{"compound": "H3Te2", "space_group": "P1", "method": "r²SCAN+D3(BJ)", "mean electron effective mass [electron masses]": 0.45}
{"compound": "ordered Mg0.5Cd0.25Zn0.25Se", "space_group": "Cm", "method": "vdW-DF-cx", "mean electron effective mass [electron masses]": 0.13}
{"compound": "C8H18N2O4", "space_group": "C2/m", "system": "at 4 GPa", "method": "vdW-DF", "remark": "doubtful", "mean electron effective mass [electron masses]": 2.33}
{"compound": "C2H8N2", "space_group": "P2_1/c", "system": "at 3 GPa", "method": "TASK", "mean electron effective mass [electron masses]": 0.60}
{"compound": "Tl2GeClBr3", "space_group": "Immm", "method": "PBEsol", "mean electron effective mass [electron masses]": 0.14}
{"compound": "ordered Sn0.5Ge0.5Si2N4", "space_group": "Pm", "system": "-1% strain applied along the [100] axis", "method": "mBJ", "mean electron effective mass [electron masses]": 0.50}
{"compound": "C13H12Cl2N2OZn", "space_group": "P-1", "method": "PBEsol+D3(BJ)", "remark": "doubtful", "mean electron effective mass [electron masses]": 6.55}
{"compound": "AgInSe2", "space_group": "P4_2/m", "system": "+0.5% strain applied along the [100] axis", "method": "HLE17", "mean electron effective mass [electron masses]": 0.56}
{"compound": "ordered Cs2AgAs0.5P0.5", "space_group": "Amm2", "method": "mBJ", "remark": "doubtful", "mean electron effective mass [electron masses]": 0.44}
{"compound": "Bi2SbGaS6", "space_group": "R3m", "system": "at 1.5 GPa", "method": "rVV10", "mean electron effective mass [electron masses]": 0.25}
{"compound": "C14H8N2Se3", "space_group": "Pca2_1", "system": "at 4 GPa", "method": "r²SCAN+D4", "mean electron effective mass [electron masses]": 2.42}
{"compound": "Al4B3P7", "space_group": "Imm2", "method": "r²SCAN+rVV10", "mean electron effective mass [electron masses]": 0.35}
{"compound": "PtSeBr", "space_group": "C2/m", "method": "r²SCAN+rVV10", "mean electron effective mass [electron masses]": 0.47}
{"compound": "ordered Mg0.25Zn0.75Te", "space_group": "P-4m2", "method": "HSE06", "mean electron effective mass [electron masses]": 0.14}
{"compound": "KAg3CdC6N6", "space_group": "P312", "method": "PBEsol", "remark": "doubtful: it relaxed to a cell whose proportions differ from the given one's by over 8%", "mean electron effective mass [electron masses]": 0.50}
{"compound": "AgCd2InS4", "space_group": "I-42m", "method": "PBEsol", "mean electron effective mass [electron masses]": 0.09}